crystal; space group; system; functional; remark; result
CrZrCN; R3m; neutral H interstitial, 28-atom cell, from the pure elements; r²SCAN; not the ground state; ΔE_f 0.82 eV
Sc2In3N5 (11-20) surface; R3m, No. 160; slab thickness = 3.5 Å; HISS; -; ionization energy 5.29 eV
BaSrBiF2; I4mm; neutral Ba vacancy, 25-atom cell, from the pure elements; PET-MAD-S 1.6 (machine-learned potential); -; ΔE_f 3.83 eV
Ta5Nb2MoC8; C2/m, No. 12; neutral point defect B_i, 32-atom host supercell, chemical potentials taken from the elemental phases; PET-OMat-S (machine-learned potential); -; ΔE_f 2.90 eV
BaGa2Ge2 (100) surface; I4/mmm, No. 139; slab thickness = 8.9 Å; r²SCAN; -; surface formation energy 0.51 J/m²
In6GaSb7; P1; neutral O interstitial, 28-atom cell, from the pure elements; MACE-MPA-0 (machine-learned potential); -; ΔE_f -1.40 eV
Mg2CuAs2O8; P-1, No. 2; -; HISS; -; highest spin magnetic moment among all atomic sites 0.798 Bohr magnetons
Ti8Al3; C2/m, No. 12; point defect Zn_Al (next to 12 Ti), 1 in every 9 substituted; r2SCAN+D3(BJ)-ATM; -; density of states N(E) averaged over approximately E_F ± 0.4 eV 0.967 states/eV per atom
Al2SbP; I-42d, No. 122; -; r2SCAN+rVV10; -; calculated band gap 1.02 eV
YCo2Ga2 (100) surface; P4/nmm, No. 129; slab thickness = 6.0 Å; r²SCAN; -; electron work function 4.10 eV
Al5PAs2Sb2; R3m; neutral Sb-on-As antisite (site 1 of 2), 70-atom cell, from the pure elements; HSE06; doubtful: it includes the strain energy of another functional's geometry; ΔE_f 0.67 eV
Ta3Mo (010) surface; P2_1/m, No. 11; slab thickness = 4.6 Å; HSE06; -; density of states N(E) averaged over approximately E_F ± 0.2 eV 0.861 states/eV per atom
Pt2ZnGa2; P-3m1, No. 164; point defect Ag_Pt, 16.7% Ag substitution; r²SCAN; -; density of states N(E) averaged over approximately E_F ± 0.4 eV 0.241 states/eV per atom
Ta4Nb3; R-3m; (0001) surface, 13.2 Å film; PBEsol; -; surface formation energy 2.91 J/m²
Ca2CdO3; P-3m1, No. 164; -; r²SCAN; -; median energy of optical transitions 8.696 eV
Ni2CuIn2; -; (11-20) slab, ~8 Å thick, indexed on the ordered crystal's axes; SOGGA; -; density of states N(E) averaged over approximately E_F ± 0.2 eV 0.631 states/eV per atom
YPd2Zn4 (100) surface; P4_2/mnm, No. 136; slab thickness = 7.3 Å; LDA; doubtful; density of states N(E) averaged over approximately E_F ± 0.2 eV 0.600 states/eV per atom
LiNbO3-type magnesium titanium trioxide; -; point defect Sr_Ti, 1 in every 8 substituted; rMS-RPBEl; doubtful: it includes the strain energy of another functional's geometry; substitution energy 6.82 eV
Cs2TaClBr5; I4mm, No. 107; point defect Te_Cl, 1 in every 4 substituted; HSE06; -; density of states N(E) averaged over approximately E_F ± 0.4 eV 0.396 states/eV per atom
Na2NiO2; Cmc2_1, No. 36; neutral point defect Va_O (6-fold site), 30-atom host supercell, chemical potentials taken from the elemental phases; HSE06; doubtful: it includes the strain energy of another functional's geometry; ΔE_f 4.49 eV
Pd2GeO6; C2/m, No. 12; 2D sheet, thickness of 3 layers; r2SCAN+D3(BJ); -; calculated minimum direct band gap 1.902 eV
CoCrP2 (010) surface; Pmc2_1, No. 26; slab thickness = 11.5 Å; r2SCAN+rVV10; -; surface formation energy 2.65 J/m²
Al4Si (110) surface; I4/m, No. 87; slab thickness = 13.2 Å; HSE06; doubtful: it includes the strain energy of another functional's geometry; surface formation energy 1.04 J/m²
Y2Zn6Ge3; P31m, No. 157; neutral point defect Va_Ge, 33-atom host supercell, chemical potentials taken from the elemental phases; MACE-MPA-0 (machine-learned potential); -; ΔE_f 1.00 eV
Sc4BiAs2; P2_1/m, No. 11; -; r²SCAN; -; "a-axis lattice constant 3.960 Å; b lattice parameter 12.89 Å; cell parameter along the c axis 6.642 Å"
Rb2NaInF6; Fm-3m; neutral Rb interstitial, 30-atom cell; r²SCAN; doubtful: a missing or small moment may come from starting with too little spin, or none; "calculated widest DOS gap near the Fermi level E_F 4.889 eV; calculated E_LUMO − E_HOMO 0.000 eV"
MgCd5S6; R3, No. 146; neutral point defect F_i, supercell size: 24 atoms; HSE06; -; "calculated widest DOS gap near the Fermi level E_F 2.525 eV; calculated E_LUMO − E_HOMO 0.000 eV"
La2Cu2O5 (010) surface; Pbam, No. 55; slab thickness = 20.8 Å; LDA; doubtful: it includes the strain energy of another functional's geometry; surface formation energy 0.82 J/m²
Ca2ZnN2 (100) surface; I4/mmm, No. 139; slab thickness = 3.6 Å; PBEsol; -; E_vac − E_CBM 1.48 eV
Pb3Sn2HgTe6; Pm, No. 6; point defect As_Te (next to 5 Pb and 1 Sn), 1 in every 12 substituted; HSE06; doubtful: the cells may differ in a second way, such as a distortion that only some of them made, so their differences needn't come from the stated change; density of states N(E) averaged over approximately E_F ± 0.4 eV 0.253 states/eV per atom
MoRu2 (0001) surface; P6_3/mmc, No. 194; slab thickness = 19.6 Å; MACE-MPA-0 (machine-learned potential); -; surface formation energy 2.10 J/m²
LaY4Al2 (10-11) surface; R-3m, No. 166; slab thickness = 13.5 Å; r2SCAN+SOC; doubtful: it includes the strain energy of another functional's geometry; surface formation energy 1.02 J/m²